Computed values

fcc Cu, +1% biaxial strain in the (110) plane / DFT-r2SCAN / density 9.122 g/cm³ / mean distance to the nearest neighbour 2.509 Å / shortest distance from Cu to its first shell of neighbours 2.509 Å / longest distance from Cu to its first shell of neighbours 2.553 Å / strain normal to the (110) plane -0.749 % [measured: unstrained Cu (fcc, Fm-3m): density = 8.92 g/cm³ (298 K)]
Hf2RuCu [Fm-3m], -1.6% uniaxial strain along [110] / DFT-r2SCAN / density 12.88 g/cm³ / mean distance to the nearest neighbour 2.780 Å / shortest distance from Hf to its first shell of neighbours 2.779 Å / longest distance from Hf to its first shell of neighbours 2.812 Å / mean transverse strain 0.591 %
MgZn2AsClI2 [Pm] / DFT-r2SCAN / density 4.084 g/cm³ / mean distance to the nearest neighbour 2.483 Å / lattice constant a 6.983 Å / lattice constant b 4.167 Å / lattice constant c 7.256 Å / β of the conventional cell 90.60 °
gamma′-Pt3Al, -0.8% biaxial strain in the (110) plane / DFT-r2SCAN / density 17.43 g/cm³ / mean distance to the nearest neighbour 2.728 Å / shortest distance from Al to its first shell of neighbours 2.728 Å / longest distance from Al to its first shell of neighbours 2.770 Å / strain normal to the (110) plane 0.733 % [measured: unstrained Pt3Al (phase not stated): density = 17.453 g/cm³ (X-ray)]
TiInSn [Cmcm] / DFT-r2SCAN / density 7.523 g/cm³ / mean distance to the nearest neighbour 2.896 Å / lattice constant a 4.071 Å / lattice constant b 14.90 Å / lattice constant c 4.097 Å / mean distance from the Ti site to its 12 nearest neighbours 3.098 Å
ordered Mg0.2Cd0.8Te [I-4m2] / DFT-r2SCAN / density 5.283 g/cm³ / mean distance to the nearest neighbour 2.826 Å / lattice constant a 4.633 Å / lattice constant c 32.57 Å / mean distance from the Te site to its 4 nearest neighbours 2.832 Å
InSiTe2S [C2] / r2SCAN+D3(BJ) / density 5.043 g/cm³ / mean distance to the nearest neighbour 2.406 Å / lattice constant a 6.821 Å / lattice constant b 11.70 Å / lattice constant c 7.102 Å / β of the conventional cell 91.56 °
Li4Sr3SnSiN6 [Cm] / DFT-r2SCAN / density 4.320 g/cm³ / mean distance to the nearest neighbour 2.032 Å / lattice constant a 6.161 Å / lattice constant b 10.21 Å / lattice constant c 6.382 Å / β of the conventional cell 92.61 °
NaBZrO4 [I-4] / DFT-HSE06 / density 3.247 g/cm³ / mean distance to the nearest neighbour 1.673 Å / lattice constant a 5.076 Å / lattice constant c 7.504 Å / mean distance from the Zr site to its 4 nearest neighbours 1.956 Å
Ca3ZnAl3Cd2 [P-62m] / DFT-r2SCAN / density 3.956 g/cm³ / mean distance to the nearest neighbour 2.878 Å / lattice constant a 7.562 Å / lattice constant c 4.166 Å / mean distance from the Cd site to its 9 nearest neighbours 3.081 Å
LiLu2O3H [Immm] / DFT-PBEsol / density 10.03 g/cm³ / mean distance to the nearest neighbour 1.943 Å / lattice constant a 3.258 Å / lattice constant b 3.499 Å / lattice constant c 11.79 Å / mean distance from the Lu site to its 9 nearest neighbours 2.364 Å
ZrGe4SiN8 [R3m] / DFT-r2SCAN / density 5.973 g/cm³ / mean distance to the nearest neighbour 1.893 Å / lattice constant a 5.906 Å / lattice constant c 14.41 Å / mean distance from the Zr site to its 6 nearest neighbours 2.133 Å
Cu4TiTe4 [I-42m] / DFT-r2SCAN / density 6.309 g/cm³ / mean distance to the nearest neighbour 2.569 Å / lattice constant a 5.955 Å / lattice constant c 12.06 Å / mean distance from the Te site to its 5 nearest neighbours 2.603 Å
MgGa2S4 [P-42m] / DFT-HSE06 / density 3.126 g/cm³ / mean distance to the nearest neighbour 2.317 Å / lattice constant a 5.206 Å / lattice constant c 5.722 Å / mean distance from the S site to its 3 nearest neighbours 2.346 Å
NbBiO5 [P4/n] / DFT-r2SCAN / density 6.575 g/cm³ / mean distance to the nearest neighbour 1.942 Å / lattice constant a 6.959 Å / lattice constant c 3.984 Å / mean distance from the Bi site to its 4 nearest neighbours 1.996 Å
Ga4Se3S2 [C2/m] / DFT-r2SCAN / density 5.266 g/cm³ / mean distance to the nearest neighbour 2.509 Å / lattice constant a 12.53 Å / lattice constant b 3.691 Å / lattice constant c 9.174 Å / β of the conventional cell 120.4 °